single CH₄ molecule on freestanding graphene with a pore formed by removing one six-carbon ring and substituting N for the 6 edge atoms, at the saddle point for passage through the sheet by r²SCAN+rVV10 (remark: the molecule can also react with the sheet) => COM distance from the sheet midplane 0.00 Å, lateral distance of the center of mass from the defect center 0.00 Å, atoms-in-molecules (AIM) net charge of the molecule -0.01 e, minimum molecule–sheet distance d(H_mol–N_sheet) 2.13 Å, longest C-H bond length in the molecule 1.077 Å, average in-plane displacement of the opening's nearest atoms away from the guest 0.03 Å